First-principles data

We ran r2SCAN meta-GGA on interstitial Cl diffusion in Ti5Si3 (pentatitanium trisilicide) (P63/mcm, No. 193) (at the highest saddle for diffusion in three dimensions, Cl next to 6 Ti and 2 Si, host Si displaced off the lattice sites) and found that its Bader charge on Cl is -1.06 e and its V_Bader(Cl) is 15.9 Å³.
When a Cl atom (bonded to 2 Ga of the surface) of reacted SiHCl3 (split into Cl2HSi (on Ga and O) and Cl (on Ga)) on bare β-Ga2O3(010) (coverage 0.73 per nm²) is calculated with r²SCAN on r²SCAN+rVV10 geometries (remark: the surface is metastable, as it has a lower form; other products may be lower), the Cl Bader charge (ground state) is -0.56 e, the QTAIM charge of Cl in the presence of the core hole, including the hole's charge is 0.09 e and the Bader electron gain ΔN of the adsorbate in response to core ionization (overestimates the transferred charge) is 0.32.
When a Cl atom (bonded to W, and to 2 Rh of the surface; Cl-W 2.59 Å, Cl-surface Rh 2.49 to 2.52 Å) of intact adsorbed WOCl4 on adsorbate-free Rh(111) (coverage 1.01 per nm²) is calculated with r²SCAN on r²SCAN+rVV10 geometries (remark: partly dissociated, with a bond stretched by over 18%; at best metastable, as a reacted form is lower), the Cl Bader charge (ground state) is -0.46 e, the QTAIM charge of Cl in the presence of the core hole, including the hole's charge is -0.02 e and the Bader electron gain ΔN of the adsorbate in response to core ionization (overestimates the transferred charge) is 0.69.
We ran r²SCAN on r²SCAN+rVV10 geometries on a Cl atom (bonded to 4 Cu of the surface) of the adsorbed product of the step SiH2Cl2 → SiH2Cl* + Cl* on adsorbate-free Cu(100) (coverage 0.99 per nm²) (remark: the product may have lower forms) and found that its Cl Bader charge (ground state) is -0.56 e, its QTAIM charge of Cl in the presence of the core hole, including the hole's charge is -0.05 e and its Bader electron gain ΔN of the adsorbate in response to core ionization (overestimates the transferred charge) is 0.54.
We ran r²SCAN on r²SCAN+rVV10 geometries on a Cl atom (bonded to Mo; Cl-Mo 2.28 Å) of intact adsorbed MoOCl4 on bare monoclinic-phase ZrO2 (-111) substrate (coverage 0.75 per nm²) (remark: partly dissociated, with a bond stretched by over 18%) and found that its Cl Bader charge (ground state) is -0.45 e, its QTAIM charge of Cl in the presence of the core hole, including the hole's charge is 0.11 e and its Bader electron gain ΔN of the adsorbate in response to core ionization (overestimates the transferred charge) is 0.23.
When a Cl atom (bonded to 3 Pd of the surface; one of 2 alike) of reacted Cl2 (split into 2 × Cl (on Pd)) on adsorbate-free Pd(111) (coverage 0.95 per nm²) is calculated with r²SCAN on r²SCAN+rVV10 geometries (remark: other products may be lower), the Cl Bader charge (ground state) is -0.38 e, the QTAIM charge of Cl in the presence of the core hole, including the hole's charge is 0.01 e and the Bader electron gain ΔN of the adsorbate in response to core ionization (overestimates the transferred charge) is 0.63.
We ran r²SCAN on r²SCAN+rVV10 geometries on a Cl atom (bonded to Sn; Cl-Sn 2.33 Å; one of 3 alike) of intact adsorbed SnCl4 on (101) surface of α-cristobalite SiO2 bearing 2.4 trimethylsiloxy and 2.4 OH groups per square nanometer (coverage 0.61 per nm²) (remark: one of several forms of this termination) and found that its Cl Bader charge (ground state) is -0.51 e, its QTAIM charge of Cl in the presence of the core hole, including the hole's charge is 0.11 e, its Bader electron gain ΔN of the adsorbate in response to core ionization (overestimates the transferred charge) is 0.13 and its difference between the highest and lowest initial-state Cl 2p3/2 shifts of like atoms is 0.06 eV.
We ran r²SCAN on r²SCAN+rVV10 geometries on a Cl atom (bonded to 3 Ta of the surface; one of 2 alike) of reacted HfCl4 (split into Cl2Hf (on Ta) and 2 × Cl (on Ta)) on bare θ-TaN(0001), ending in Ta (coverage 1.12 per nm²) (remark: the surface is metastable, as it has a lower form; other products may be lower) and found that its Cl Bader charge (ground state) is -0.73 e, its QTAIM charge of Cl in the presence of the core hole, including the hole's charge is -0.20 e and its Bader electron gain ΔN of the adsorbate in response to core ionization (overestimates the transferred charge) is 0.55.
When a Cl atom (in AlCl2; bonded to Al) of the adsorbed product of the step AlCl3 → AlCl2* + Cl* on adsorbate-free Al(111) (coverage 0.91 per nm²) is calculated with r²SCAN on r²SCAN+rVV10 geometries (remark: the product may have lower forms), the Cl Bader charge (ground state) is -0.80 e, the QTAIM charge of Cl in the presence of the core hole, including the hole's charge is -0.07 e and the Bader electron gain ΔN of the adsorbate in response to core ionization (overestimates the transferred charge) is 0.91.
We ran r²SCAN on r²SCAN+rVV10 geometries on a Cl atom (bonded to 3 Mo of the surface) of reacted ClF3 (split into Cl (on Mo) and 3 × F (on Mo)) on (110) surface of molybdenum with a 2×1 superstructure of oxygen in threefold hollows at half-monolayer coverage (coverage 0.89 per nm²) (remark: other products may be lower) and found that its Cl Bader charge (ground state) is -0.49 e, its QTAIM charge of Cl in the presence of the core hole, including the hole's charge is 0.00 e and its Bader electron gain ΔN of the adsorbate in response to core ionization (overestimates the transferred charge) is 0.55.
We ran r²SCAN on r²SCAN+rVV10 geometries on a Cl atom (bonded to Ti of the surface; Cl-surface Ti 2.31 Å; one of 2 alike) of reacted GeCl4 (split into Ge (on Si) and 4 × Cl (on Ti)) on bare C54-TiSi2(001) (coverage 0.64 per nm²) (remark: the thin slab distorts; the surface is metastable, as it has a lower form; other products may be lower) and found that its Cl Bader charge (ground state) is -0.61 e, its QTAIM charge of Cl in the presence of the core hole, including the hole's charge is -0.03 e and its Bader electron gain ΔN of the adsorbate in response to core ionization (overestimates the transferred charge) is 0.62.
When a Cl atom (bonded to Al, and to Si of the surface; one of 2 alike) of intact adsorbed AlMeCl2 on clean CoSi2(111) surface with Si–Co–Si trilayer termination (coverage 0.91 per nm²) is calculated with r²SCAN on r²SCAN+rVV10 geometries (remark: at best metastable, as a reacted form is lower), the Cl Bader charge (ground state) is -0.78 e, the QTAIM charge of Cl in the presence of the core hole, including the hole's charge is -0.11 e and the Bader electron gain ΔN of the adsorbate in response to core ionization (overestimates the transferred charge) is 0.43.
When a Cl_i center in RhSi (rhodium monosilicide) (Pnma, No. 62) (another low site, Cl takes a site of Si and pushes that atom out, Cl next to 6 Rh and 1 Si, host Si displaced off the lattice sites, 0.48 Å from the nearest ideal Si site) is calculated with r2SCAN meta-GGA, the Bader charge on Cl is -0.44 e and the V_Bader(Cl) is 14.6 Å³.
When a Cl atom (bonded to Si of the surface) of reacted SiHCl3 (split into Cl2HSi (on N and Si) and Cl (on Si)) on beta-Si3N4 (0001) (clean surface) (coverage 0.67 per nm²) is calculated with r²SCAN on r²SCAN+rVV10 geometries (remark: the surface is metastable, as it has a lower form; other products may be lower), the Cl Bader charge (ground state) is -0.74 e, the QTAIM charge of Cl in the presence of the core hole, including the hole's charge is 0.01 e and the Bader electron gain ΔN of the adsorbate in response to core ionization (overestimates the transferred charge) is 0.21.
When an extra Cl atom in amorphous W36Si14N50 (in one cell, at the most stable site, with nearby atoms W 2.54, W 2.75, N 2.77, N 2.85, W 3.18 Å away) is calculated with r2SCAN meta-GGA (remark: a learned potential made the glass), the Bader charge on Cl is -0.65 e, the partial atomic volume Ω_Cl (rough estimate) is 5.8 Å³, the ΔM_tot upon adding one Cl atom is 0.27 Bohr magnetons and the largest displacement of any host atom (here N) is 1.22 angstrom.
We ran r²SCAN on r²SCAN+rVV10 geometries on a Cl atom (in AlCl2; bonded to Al; Cl-Al 2.16 Å) of reacted AlCl3 (split into AlCl2 (on F and O) and Cl (on Zn)) on fluorinated wurtzite ZnO(10-10), with 11.9 F per nm² (coverage 0.75 per nm²) (remark: the surface is metastable, as it has a lower form; other products may be lower) and found that its Cl Bader charge (ground state) is -0.77 e, its QTAIM charge of Cl in the presence of the core hole, including the hole's charge is 0.01 e and its Bader electron gain ΔN of the adsorbate in response to core ionization (overestimates the transferred charge) is 0.17.